- Pt4InSn3 [#194]: DFT (r2SCAN) E_form -0.62 eV/atom
- MgPt [Pm-3m]: DFT (r2SCAN) density 11.81 g/cm^3, E_coh per atom 4.58 eV/atom, electronic DOS g(EF) 0.452 per eV per atom
- Na6(BO4)(BO3) [P-1], (001) surface: DFT (r2SCAN) γ_surf 0.51 J m-2
- BaCaAlTaO6 [#216]: DFT (r2SCAN) atomic volume 12.0 Å3/atom
- Sr11CdSn12O24 [#38]: HSE06+D3 computed fundamental gap including spin–orbit effects 1.63 eV, density 5.08 g/cm^3, energy relative to competing phases 251 meV per atom
- Ag3PSe4 [#31], (010)-oriented surface: DFT (r2SCAN) γ_surf 0.14 J m-2
- Ta11Se2S3 [#11]: r2SCAN+rVV10 magnetization M 0.00 μ_B/atom
- Nb3Ge2 [#127]: DFT (r2SCAN) density 8.42 g/cm^3, energy relative to competing phases 42 meV per atom, E_coh per atom 5.90 eV/atom, electronic DOS g(EF) 0.61 per eV per atom